Calculations on a neutral Pt-on-Nb antisite defect in rhombohedral Nb$_2$Mn$_3$Pt (R-3m) (24-atom supercell, elemental reference states) with r2SCAN yield an E$_{form}$ of 0.28 eV.